DFT results

When the gas-phase reaction ZnH(NMe2) → ZnH + NMe2 is calculated with r2SCAN-D4//PBE0-D3(BJ) (remark: not checked against measurements), the bond strength as the dissociation enthalpy at T = 298 K is 270.5 kJ/mol.

When CoSi2 [Fm-3m] (fluorite-type structure, under a constant hydrostatic pressure of 4 GPa, in shear on (001) along [110], other stresses relaxed, stress and strain counted from the hydrostatic state) is calculated with RPBE, the τ_true at shear strain γ = 1.4% is 1.26 GPa, the τ_true at shear strain γ = 3.5% is 3.12 GPa, the τ_true at shear strain γ = 7% is 5.95 GPa and the τ_true at shear strain γ = 10.5% is 8.03 GPa.

When the gas-phase reaction Ru(dmbd)(CO)2 + Si(NH2)4 → RuH(NHSi(NH2)3)(dmbd)(CO)2 (second reactant: a molecular model of an amino group; surface modeled: silicon nitride; dmbd: 2,3-dimethylbutadiene) is calculated with transition-state theory with Eckart tunneling on ωB97M-V//ωB97X-D3(BJ) (remark: not checked against measurements; the pair has a much lower bound form, so the molecule may stay on the site instead; part of the path wasn't followed, so the barrier may be higher), the log₁₀ reaction probability per collision (100 °C, high-pressure limit) is -16.0, the log₁₀ reaction probability per collision (200 °C, high-pressure limit) is -14.0, the log₁₀ reaction probability per collision (300 °C, high-pressure limit) is -12.7 and the log₁₀ reaction probability per collision (400 °C, high-pressure limit) is -11.7.

We ran r2SCAN+rVV10 on F2 on am-Al2O3 with a surface OH concentration of 7.2×10¹⁴ cm⁻² (molecularly adsorbed at 0.90 per nm²) (remark: one small patch, and a learned potential made the glass; the surface is metastable, as it has a lower form; at best metastable, as a reacted form is lower in r2SCAN+rVV10) and found that its distortion energy of the surface on adsorption is 0.24 eV, its adsorbate distortion energy is 0.70 eV, its ΔE_int of the deformed adsorbate and slab is -1.56 eV, its change in nonlocal dispersion energy on adsorption is -0.08 eV, its adsorption-induced change in zero-point energy is 0.03 eV and its highest harmonic vibrational frequency of the adsorbate is 531 cm⁻¹.

We ran rev-vdW-DF2 on gaseous Sn(StBu)4 (from the crystal with space group P-421c, 2 formula units per primitive cell) and found that its net dipole moment is 0.01 D, its smallest harmonic vibrational wavenumber ν̃_min is 23 cm⁻¹ and its average Sn–S bond length is 2.436 Å.

We ran r²SCAN on polar Pca2₁ Hf0.5Zr0.5O2 containing Y on 12.5% of cation sites together with compensating O-site vacancies on 3.12% of O sites ((111) thin film under 0% biaxial strain, one quasirandom Hf14Zr14Y4O62 supercell) (remark: not checked against measurements) and found that its mean strain-clamped static permittivity, electronic plus ionic is 24.9, its static dielectric constant normal to the film at fixed strain is 24.2, its average high-frequency dielectric constant ε∞ is 4.70, its static dielectric constant along the long a axis at fixed strain is 20.8, its ε22(0), electronic plus ionic, at fixed strain is 25.1 and its polar-axis (c) static dielectric constant, strain-clamped is 28.7.

When substitutional Mg (Ta site) at the 1/2⟨111⟩ dislocation of edge character in Ta [No. 229] (Burgers vector b = 1/2⟨111⟩, ξ = ⟨112⟩, glide on (110), linear defect density of 1 per 8.0 Å) is calculated with r2SCAN on PBEsol geometries (remark: this method missed its lab check), the segregation energy to the dislocation, sign chosen so that positive means attraction is 0.33 eV.

When the reaction Si-O + H2 → Si-H + H-O of one molecule with one Si-O bond in methylated silica glass (SiCOH) with three Si atoms per methyl group (simulation cell Si30C10O55H30) (product of attack on a representative 1.6 Å Si–O bond, attacked Si initially coordinated by 4 O, leaving O by 2 Si at 164° to that bond) is calculated with r2SCAN+rVV10 (remark: the glass is a bond-switching model), the Bader charge on Si at the site of attack is 3.13 e, the Bader charge of the leaving oxygen is -1.47 e, the AIM charge on the attacking hydrogen atom from the reactant molecule is -0.65 e and the transferred-H Bader charge is 0.65 e.